Calculated properties

Ga substituting for Sn (next to 4 Si) in SnGe2Si4 in Cm (1 in 6) was studied in GFN1-xTB (tight binding), where its calculated occupied-unoccupied gap equals 0.000 eV.

Within DFT (PBEsol), an As_Te center (next to 3 In) in silver indium telluride (AgIn5Te8) in P-42m, tetragonal (sublattice concentration 1/16) is found to have a calculated occupied-unoccupied gap of 0.000 eV.

Within mBEEF, a Va_In^0 center (site 6 of 7) in In7As6Sb in P1, triclinic (calculated in a cell of 28 atoms) is found to have a calculated occupied-unoccupied gap of 0.000 eV.

A P_Se center in a sheet of Sn2Te2Se (sublattice concentration 1/7) was studied in DFT (PBEsol), where its calculated occupied-unoccupied gap equals 0.000 eV.

Within DFT-LDA, MgPb3Sn2S6 in P3m1 is found to have a calculated occupied-unoccupied gap of 0.000 eV.

Within M05-2X, Ta substituting for Li in ilmenite-type LiNbO3 in R-3 (1 in 8) is found to have a calculated occupied-unoccupied gap of 4.014 eV.

Within DD-r²SCANH, an Al_Mg center in MgBaSiS4 in P21/m, monoclinic (sublattice concentration 1/4) is found to have a calculated occupied-unoccupied gap of 1.958 eV, a total spin magnetic moment of the cell of 1 Bohr magnetons and a largest local magnetic moment (spin contribution) of 0.301 Bohr magnetons.

Within DD-RSH-CAM, Nb substituting for Si (site 2 of 4) in SiO2 in P1 (25% Nb) is found to have a calculated occupied-unoccupied gap of 6.608 eV and a total spin magnetic moment of the cell of 1 Bohr magnetons.